Simulation summary

According to RPBE//rev-vdW-DF2, the CH3CH2O adsorbate on Ir(111) precovered with ethylcyclopentadienyl at an areal density of 1.9 nm⁻² (in-plane cell area 1.61 nm²) (remark: the same calculation in rev-vdW-DF2 missed its lab check on clean surfaces) has a formation energy (against CH4(g), H2O(g) and H2(g)) of 2.82 eV.
According to r²SCAN+rVV10, polar orthorhombic Hf0.75Zr0.25O2 with Ge substituting for 3.12% of the cations (cell and ions relaxed to zero stress, single Hf23Zr8GeO64 SQS cell) (remark: not checked against measurements) has a Hill bulk modulus of 213 GPa and a Hill shear modulus of 112 GPa.
According to HSE06, a Si vacancy with added 2 H near the interface of Si2N2O on Si(001) (3.5 Å from interface 1 on the Si side) (remark: one site in one model) has a net spin moment (charge state -1) of 1 μB and a largest Hirshfeld spin of one atom, on Si (charge state -1) of 0.29 μB.
At the r²SCAN level, an In atom (with a share of the trapped electrons; neighbours O at 2.09, 2.10 and 2.18 Å; nearest metal In at 2.96 Å; 3.32 Å from the defect) at interstitial H (charge -1; as a hydroxyl; nearest metals Zn at 2.6 Å, Zn at 2.6 Å, In at 2.7 Å, In at 2.7 Å and Zn at 3.0 Å) in amorphous In-Zn oxide (In:Zn = 1:1) (remark: not checked against measurements; a learned potential made the glass; it may ionize in a larger cell; metals trap two of the electrons, and in HSE06 such forms are almost never as stable as charge +1; includes a lasting rearrangement of the glass; without the cell's charged background, about 0.2 eV higher per unit of positive charge; with the core hole its sign may differ) shows an initial-state In 1s binding-energy shift (relative to its element's mean in the defect-free film) of 0.09 eV and an initial-state In 1s binding-energy shift (relative to the same atom without the defect) of 0.09 eV.
According to harmonic transition-state theory on optB88-vdW//rev-vdW-DF2, the reaction Ti(CH3)2Cp2* → Ti(cyclo[CCHCHCHCH])(CH3)2(Cp)* + H* on Si-terminated C54-TiSi2(111) precovered with 8.8 Cl per nm² (in-plane cell area 1.82 nm²) (remark: the same calculation in rev-vdW-DF2 missed its lab check on clean surfaces' barriers; the surface itself rearranges; the layer rearranges into a lower form than its reference; the barrier may be far too high, as the path may not begin at the reactant's lowest pose; counts from the reactant's rearranged layer; the top may be too high, as its layer is in a higher form than the reactant's; may include a further rebuilding of the surface; may be too fast, as any rise to the separated fragments isn't counted) has a log10 of the forward rate constant in s⁻¹ (200 °C) of -15.5, a log10 of the forward rate constant in s⁻¹ (300 °C) of -10.4 and a log10 of the forward rate constant in s⁻¹ (400 °C) of -6.8.
At the HSE06 on r²SCAN geometries level, an O atom (bonded to 1 Ga and 3 Zn; 2.88 Å from the defect) at an O vacancy with one H 2.2 Å away (charge -1; as H on metal; the missing O was bonded to 2 Ga and 1 Zn; the metals nearest to the vacant site are Ga at 1.6 Å, Zn at 1.7 Å, Ga at 2.7 Å, Zn at 3.1 Å and Zn at 3.2 Å) in amorphous InGaZnO_x (In/Ga/Zn molar ratio 1/1/2) (remark: such values missed their lab check; a learned potential made the glass; metals trap two of the electrons, and in HSE06 such forms are almost never as stable as charge +1; includes a lasting rearrangement of the glass) shows a quadrupole coupling C_Q of ¹⁷O of -2.93 MHz.
According to PBEsol ΔSCF on r²SCAN+rVV10 geometries, a Ru atom (bonded to 8 C) of intact adsorbed RuCpEt(CO)2 on hydroxylated monoclinic ZrO2(-111), with 4.5 bridging OH per nm² (coverage 0.75 per nm²) (remark: not checked against measurements; less sure for a transition metal in a compound) has a core-level Ru 3d5/2 binding-energy shift (relative to Ru bonded to 8 C in gaseous RuCpEt(CO)2) of -0.25 eV.
At the HSE06-D3(BJ)//r²SCAN+rVV10 level, the etch step (*Ge)SiI3 + HCl(g) → *GeH + SiI3Cl(g) (HCl breaking the last Si-Ge back bond) on Ge(111), with one H on each top Ge atom (1.25 nm² cell) (remark: r2SCAN+rVV10 missed its lab check on barriers) shows an activation barrier (from the adsorbed state) of 2.24 eV, a transition-state energy (relative to the separated reactants) of 1.96 eV, a reverse barrier (from the adsorbed products) of 2.28 eV and an overall barrier (largest rise from any state to a later one, desorption included) of 2.24 eV.
According to ωB97M-V//ωB97X-D3(BJ), the reactant complex of the gas-phase protolysis BBr3 + H2O2 → BBr2OOH + HBr (singlet) (remark: not checked against measurements) has an enthalpy at 298 K relative to the separated reactants of -38.0 kJ/mol.
According to B3LYP-D4/C-PCM, the third transition state in the aqueous cleavage of the Si-H bond of SiF3-H by NH2O⁻ (3 further explicit waters, etchant at 1 mol/L, associative path; at this point: H transfer) has a Si-H distance (bond to the leaving group) of 1.500 Å and a magnitude of the imaginary frequency of 804 cm-1.
At the r²SCAN ΔSCF level, a defect pair of Sn-site Y and H at an interstitial site in romarchite (SnO) (charge 0, atom: Y with 1 H at 2.06 Å and 4 O at 2.22 to 2.23 Å, part of the defect) (remark: such values missed their lab check, which had only other elements) shows an initial-state part of the Y 3d shift (relative to Y on Sn's site at charge +1) of -0.93 eV.
According to detailed balance with unit sticking on r²SCAN+rVV10//rev-vdW-DF2, Al(CH3)2Cp adsorbed on Al-terminated D023-ZrAl3(110) (remark: the same calculation in rev-vdW-DF2 missed its lab check on binding energies; some starts fell apart, so it may be short-lived) has a log10 of the desorption rate constant in s⁻¹ (200 °C) of 2.7, a log10 of the desorption rate constant in s⁻¹ (300 °C) of 5.5 and a log10 of the desorption rate constant in s⁻¹ (400 °C) of 7.4.
At the PBEsol on HSE06 geometries level, Si-site Os in 4H-SiC (4H, charge state +2, spin 1, k site of Si, near-C3v point group) shows a net spin on all the C atoms of 0.62 electrons, a net spin on all the Os atoms of 0.98 electrons and a net spin on all the Si atoms of 0.40 electrons.
At the HSE06-D3//r²SCAN+rVV10 level, Si2H6 adsorbed on the clean m-HfO2(001) surface (intact molecule, surface coverage 0.95 nm^-2) (remark: not checked against measurements; the surface is metastable, as it has a lower form; at best metastable, as a reacted form is lower in r2SCAN+rVV10; a bond of the surface opens) shows an adsorption energy (negative if bound) of -1.91 eV.
At the TASK level, a vacant In site close to the coherent, pseudomorphic In0.5Ga0.5As/InP(001) interface (2.2 Å from interface 1 on the In0.5Ga0.5As side, site with 4 As neighbors) (remark: one site in one model; the defect moves or rebonds away from this site; not converged with the cell's size; the same calculation in HSE06 missed its lab check) shows an effective correlation energy U (charge +1) of 1.21 eV.
At the r²SCAN+rVV10//rev-vdW-DF2 level, SiH3SiH2SiH2/NiSi2(111) (Si termination, CH2CHCH2 precoverage 5.2 nm⁻²) (in-plane cell area 1.15 nm²) (remark: the same calculation in rev-vdW-DF2 missed its lab check on clean surfaces; the surface itself rearranges; an adsorbed state may be short-lived; the layer has a lower arrangement that the search missed; the search may have missed a lower arrangement of the layer) shows a change in adsorption energy from the clean surface (positive if weaker) of 0.85 eV.
According to LAK on r²SCAN geometries, SiGe (F-43m) with Mn on 6.25% of the Ge sites (1.5×10²¹ cm⁻³) (ordered alloy, periodic array of neutral dopants, at the undoped r2SCAN lattice, no spin-orbit coupling) (remark: not checked against measurements; its carriers are neither clearly free nor bound; the valence band edge is ill-defined) has a theoretical mean energy of the majority-spin Mn d level in the gap (above the valence band edge) of 0.090 eV, a theoretical bottom of the majority-spin Mn d level in the gap (above the valence band edge) of -0.13 eV, a theoretical top of the majority-spin Mn d level in the gap (above the valence band edge) of 0.46 eV, a filling of the majority-spin Mn d level in the gap of 57 % and a share on Mn of the majority-spin Mn d level in the gap of 33 %.
According to r²SCAN, an In atom (bonded to 4 O; to 5 O without the defect; 2.54 Å from the defect) at an O vacancy (charge +2; the missing O was bonded to 2 In and 2 Zn; nearest metals Zn at 2.2 Å, In at 2.5 Å, In at 2.6 Å, Zn at 2.7 Å and Zn at 3.1 Å) in amorphous indium zinc oxide with an atomic In:Zn ratio of 1:2 (remark: not checked against measurements; a learned potential made the glass; without the cell's charged background, about 0.2 eV higher per unit of positive charge; with the core hole its sign may differ) has an initial-state In 1s binding-energy shift (relative to its element's mean in the defect-free film) of 0.03 eV and an initial-state In 1s binding-energy shift (relative to the same atom without the defect) of 0.41 eV.
According to PBEsol, the band of the Si-O stretch of OH bonded to Si (mixed with the bend of OH bonded to Si; motion of the slab's own bonds; the higher in wavenumber of 2 such; 2 modes per cell) at the reacting site before the step O-SiMe3* + AlMe2(OiPr) → O-AlMe(OiPr)* + SiMe4 (earlier: SiMe3(NMe2) binds at O-H and loses NMe2 as HNMe2) on OH-terminated α-cristobalite SiO2(101) with 4.9 single Si-OH groups per nm² (in-plane cell area of 1.6 nm²) (remark: not checked against measurements; rough, from few k-points) has an infrared intensity (per cell, summed over both in-plane directions) of 150 km/mol.
According to optB88-vdW//rev-vdW-DF2, the reaction Rh(MeCp)(chd)* → Rh(MeCp)* + chd* on Rh(211) precovered with 1.7 (MeCp) per nm² (1.78 nm² cell, chd: 1,3-cyclohexadiene) (remark: the same calculation in rev-vdW-DF2 missed its lab check on clean surfaces' barriers; an adsorbed state may be short-lived; the layer has a lower arrangement that the search missed; DFT didn't follow the whole path) has an activation barrier from the adsorbed reactant of 1.50 eV.
At the r²SCAN level, an O atom (bonded to 1 Ga and 2 Zn; 3.17 Å from the defect) at an O vacancy (charge +2; the missing O was bonded to 4 Zn; nearest metals Zn at 1.8 Å, Zn at 2.1 Å, Zn at 2.4 Å, Zn at 2.5 Å and Ga at 3.0 Å) in amorphous gallium zinc oxide with an atomic Ga:Zn ratio of 1:1 (remark: not checked against measurements; a learned potential made the glass; without the cell's charged background, about 0.2 eV higher per unit of positive charge; with the core hole its sign may differ) shows an initial-state O 1s binding-energy shift (relative to its element's mean in the defect-free film) of -0.41 eV and an initial-state O 1s binding-energy shift (relative to the same atom without the defect) of 0.00 eV.
At the r²SCAN+rVV10 level, a bilayer of H-MoSeTe (Te-Mo-Se from the bottom) on H-MoSeTe (Se-Mo-Te from the bottom) in AbA AcA stacking (stacking order: bottom → top, anions: uppercase) (remark: not checked against measurements) shows an energy relative to AbA BaB stacking of 82.04 meV per unit cell and an interlayer spacing between the facing atomic planes of 4.243 Å.
At the r²SCAN level, an O atom (bonded to 4 In; 3.38 Å from the defect) at an O vacancy holding one H (charge +1; as H on metal; the missing O was bonded to 3 In and 1 Ga; nearest metals Ga at 1.8 Å, In at 2.2 Å, In at 2.3 Å, In at 2.8 Å and Ga at 3.4 Å) in amorphous indium gallium oxide with an atomic In:Ga ratio of 3:1 (remark: not checked against measurements; a learned potential made the glass; without the cell's charged background, about 0.2 eV higher per unit of positive charge; with the core hole its sign may differ) shows an initial-state O 1s binding-energy shift (relative to its element's mean in the defect-free film) of 0.19 eV and an initial-state O 1s binding-energy shift (relative to the same atom without the defect) of 0.03 eV.
At the rev-vdW-DF2 level, Ru(cyclo[CH2CHCHCHCHCH])/RuAl(110) (mixed Al/Ru termination) (remark: an adsorbate's ring lies on the surface, and has nearly left its metal) shows a shortest bond from adsorbate Ru to surface Ru of 2.32 Å, a shortest bond from adsorbate Ru to surface Al of 2.47 Å, a shortest bond from adsorbate C to surface Ru of 2.22 Å, a longest C-C bond length within the adsorbate of 1.53 Å and a Ru-C bond length within the adsorbate of 2.05 Å.